Formula, Space group, Method, Remark, Formation energy [eV/atom]
C3GeHf5Ta, P3m1, HSE06, doubtful: it includes the strain energy of another functional's geometry, -0.61
intermetallic RhCu4Al5, C2/m, HSE06, -, -0.42
intermetallic HfAu4Zn, F-43m, PBEsol, -, -0.04
BiAlCl6 (bismuth aluminum chloride), R-3, r²SCAN+D3(BJ), doubtful: it includes the strain energy of another functional's geometry, -1.46
Ba2TaSnO6 (barium tantalum tin oxide), P4/mmm, r2SCAN, -, -2.80
BeMgO2 (beryllium magnesium oxide), I-42d, RPA@r²SCAN, doubtful: it includes the strain energy of another functional's geometry, -2.92
La2Zn2SiGe, P-6m2, PET-OMat-S (machine-learned potential), -, -0.68
intermetallic VWMoPd, I4mm, HSE06, doubtful: it includes the strain energy of another functional's geometry, -0.07
Zn2NiO3 (zinc nickel oxide), P-3m1, RPA@r²SCAN, doubtful: it includes the strain energy of another functional's geometry, -1.45
ZrPt2Si2 (zirconium platinum silicide), I4/mmm, MS1, -, -0.84
intermetallic Sr2PdGa3, Fmmm, rMS-RPBEl, doubtful: it includes the strain energy of another functional's geometry, -0.53
TaNi7, Fm-3m, OFR2, doubtful: it includes the strain energy of another functional's geometry, -0.11